| crystal | space group | functional | result |
|---|---|---|---|
| Sc6Ge2AsTe3 | C2/m | DFT (r2SCAN) | closest Sc–Ge contact distance 2.69 Å; closest Sc–As contact distance 2.74 Å; closest Sc–Te contact distance 2.98 Å |
| Os3Sn7 | Im-3m, No. 229 | DFT (r2SCAN) | partial DOS of Os 5d states at EF per eV and Os atom 0.74; partial DOS of Sn 5s states at EF per eV and Sn atom 0.079; partial DOS of Sn 5p states at EF per eV and Sn atom 0.37 |
| C10H12O4S | P21, No. 4 | r2SCAN+rVV10 | mean Bader atomic volume of carbon 10.1 Å³; mean Bader atomic volume of hydrogen 6.2 Å³; mean Bader atomic volume of oxygen 16.9 Å³; mean Bader atomic volume of sulfur 6.8 Å³ |
| ordered Ba0.5Sr0.5MgSn | P-3m1, No. 164 | DFT (r2SCAN) | Ba 5p electron count per atom (filled states) 6.0; centroid of the occupied Ba 5p PDOS (EF = 0) -14.18 eV; Sn 5s electron count per atom (filled states) 1.7; centroid of the occupied Sn 5s PDOS (EF = 0) -7.31 eV; Sn 5p electron count per atom (filled states) 4.4; centroid of the occupied Sn 5p PDOS (EF = 0) -1.79 eV |
| Bi3In3S8 | R-3m, No. 166 | r2SCAN+rVV10 | bare plasma frequency ωpl 2.91 eV; √⟨v_F²⟩ 6.28 ×10⁵ m/s; ρ0 × λ 37.1 ×10⁻¹⁶ Ω m²; lowest free-carrier plasma energy 2.34 eV; max. plasma freq. 3.16 eV; best-axis ρλ 32.1 ×10⁻¹⁶ Ω m² |
| CrTa2O6 | P21/c, No. 14 | r2SCAN+U shifted to the HSE06 gap | long-wavelength refractive index 2.60; clamped-ion dielectric permittivity ε(∞) 6.76; index of refraction at 589 nm 1.48; long-wavelength birefringence 0.223; optical anisotropy Δn (589 nm) 1.669; E_onset (direct absorption, α = 1/μm) 1.59 eV |
| Ba3Au2Si4 | C2/m, No. 12 | DFT (r2SCAN) | mean Bader atomic volume of barium 27.5 Å³; mean Bader atomic volume of gold 30.1 Å³; mean Bader atomic volume of silicon 24.4 Å³ |
| Rb2CeAg2Se4 | C2/m, No. 12 | hybrid DFT (HSE06) | calculated minimum direct energy gap 1.42 eV; calculated fundamental gap including spin–orbit effects 1.03 eV; calculated minimum vertical band gap in the presence of SOC 1.30 eV |